DFT results

(100)-oriented TaNbTe8 surface (space group P422, tetragonal), 19.9 Å thick layer by DFT (PBE) → mean nearest-neighbour (NN) spacing 2.902 Å, slab thickness between the outermost nuclei 17.45 Å, shortest nearest-neighbor distance 2.867 Å
Nb (space group Im-3m), (111) surface, 7.5 Å film by DFT (LDA) → mean nearest-neighbour (NN) spacing 2.652 Å, slab thickness between the outermost nuclei 5.938 Å, shortest nearest-neighbor distance 2.562 Å
4H(b)-tantalum diselenide, two-dimensional (2D) nanosheet, 3-layer stack by PBE+D3(BJ) → mean nearest-neighbour (NN) spacing 2.595 Å, height difference Δz between the highest and lowest atoms 15.60 Å, mean layer spacing 6.120 Å
Ti2ZrCN2 (space group I4mm), (110) surface, 6.5 Å film by DFT (r2SCAN) → mean nearest-neighbour (NN) spacing 2.101 Å, slab thickness between the outermost nuclei 4.558 Å, shortest nearest-neighbor distance 2.001 Å
TiSi (titanium monosilicide) (space group Cmmm, orthorhombic), (010) slab, 4.1 Å thick layer by DFT (LDA) → mean nearest-neighbour (NN) spacing 2.585 Å, slab thickness between the outermost nuclei 2.056 Å, shortest nearest-neighbor distance 2.567 Å
(11-20)-oriented TiSiC2 surface (space group P3m1, trigonal), 9.7 Å thick layer by DFT (PBEsol) → mean nearest-neighbour (NN) spacing 1.879 Å, slab thickness between the outermost nuclei 8.446 Å, shortest nearest-neighbor distance 1.792 Å
(110)-oriented α-zinc chloride surface, 10.3 Å thick layer by DFT (PBE) → mean nearest-neighbour (NN) spacing 2.242 Å, slab thickness between the outermost nuclei 9.730 Å, shortest nearest-neighbor distance 2.118 Å
Sb2Se3 (space group Pnma), sheet, 2 layers by PBE+D3(BJ) → mean nearest-neighbour (NN) spacing 2.676 Å, height difference Δz between the highest and lowest atoms 11.24 Å, mean layer spacing 5.968 Å
wurtzite InN (space group P63mc), (11-20) surface, 3.6 Å film by DFT (r2SCAN) → mean nearest-neighbour (NN) spacing 2.056 Å, slab thickness between the outermost nuclei 1.819 Å, shortest nearest-neighbor distance 2.056 Å
Rh2S3, (0001) film, about 8 Å thick, with Ir for the outermost Rh by DFT (PBE) → mean nearest-neighbour (NN) spacing 2.281 Å, height difference Δz between the highest and lowest atoms 6.539 Å, minimum distance d_min from a substitution site to any atom in the rest of the slab 2.197 Å
(100)-oriented SrNi2Ge2 surface (space group I4/mmm, tetragonal), 6.2 Å thick layer by DFT (PBEsol) → mean nearest-neighbour (NN) spacing 2.463 Å, slab thickness between the outermost nuclei 4.444 Å, shortest nearest-neighbor distance 2.246 Å
(010)-oriented Si2CGe surface (space group Cm, monoclinic), 5.2 Å thick layer by DFT (PBE) → mean nearest-neighbour (NN) spacing 2.007 Å, slab thickness between the outermost nuclei 4.636 Å, shortest nearest-neighbor distance 1.799 Å
(11-20)-oriented Pt3NiAl6 surface (space group P3m1, trigonal), 8.3 Å thick layer by DFT (PBEsol) → mean nearest-neighbour (NN) spacing 2.478 Å, slab thickness between the outermost nuclei 6.362 Å, shortest nearest-neighbor distance 2.388 Å
HfSnS2Se2 (space group Pm), sheet, 2 layers by PBE+D3(BJ) → mean nearest-neighbour (NN) spacing 2.582 Å, height difference Δz between the highest and lowest atoms 9.122 Å, mean layer spacing 6.024 Å
SnMoS2Se2 (space group Cm, monoclinic), two-dimensional (2D) nanosheet, layer count 1 by PBE+D3(BJ) → mean nearest-neighbour (NN) spacing 2.499 Å, height difference Δz between the highest and lowest atoms 3.372 Å, unit cell dimension a 3.299 Å, lattice constant b 6.489 Å
(010)-oriented TaWMo surface (space group Cmmm, orthorhombic), 13.5 Å thick layer by DFT (PBE) → mean nearest-neighbour (NN) spacing 2.724 Å, slab thickness between the outermost nuclei 11.22 Å, shortest nearest-neighbor distance 2.708 Å
(0001)-oriented Li2MgPb surface (space group P63/mmc, hexagonal), 4.3 Å thick layer by DFT (PBEsol) → mean nearest-neighbour (NN) spacing 2.769 Å, slab thickness between the outermost nuclei 2.729 Å, shortest nearest-neighbor distance 2.729 Å
TiCrS4 (space group P2/m, monoclinic), two-dimensional (2D) nanosheet, layer count 1 by rev-vdW-DF2 → mean nearest-neighbour (NN) spacing 2.358 Å, height difference Δz between the highest and lowest atoms 2.897 Å, unit cell dimension a 3.339 Å, lattice constant b 5.620 Å
(11-20)-oriented GePbCSn surface (space group P3m1, trigonal), 4.0 Å thick layer by DFT (PBEsol) → mean nearest-neighbour (NN) spacing 2.231 Å, slab thickness between the outermost nuclei 3.265 Å, shortest nearest-neighbor distance 2.071 Å
(100)-oriented alpha-tungsten diphosphide surface, 14.8 Å thick layer by DFT (PBEsol) → mean nearest-neighbour (NN) spacing 2.397 Å, slab thickness between the outermost nuclei 13.09 Å, shortest nearest-neighbor distance 2.200 Å
(010)-oriented SnGeSb2Te5 surface (space group Cm, monoclinic), 9.3 Å thick layer by DFT (r2SCAN) → mean nearest-neighbour (NN) spacing 2.854 Å, slab thickness between the outermost nuclei 6.738 Å, shortest nearest-neighbor distance 2.667 Å
(100)-oriented ReCoB surface (space group Pnma, orthorhombic), 8.3 Å thick layer by DFT (PBEsol) → mean nearest-neighbour (NN) spacing 2.123 Å, slab thickness between the outermost nuclei 7.672 Å, shortest nearest-neighbor distance 1.975 Å
(001)-oriented rocksalt zirconium nitride surface, 9.1 Å thick layer by DFT (PBEsol) → mean nearest-neighbour (NN) spacing 2.201 Å, slab thickness between the outermost nuclei 6.894 Å, shortest nearest-neighbor distance 2.122 Å
(110)-oriented AlRhCo2 surface (space group Pmmm, orthorhombic), 6.3 Å thick layer by DFT (PBEsol) → mean nearest-neighbour (NN) spacing 2.498 Å, slab thickness between the outermost nuclei 4.688 Å, shortest nearest-neighbor distance 2.454 Å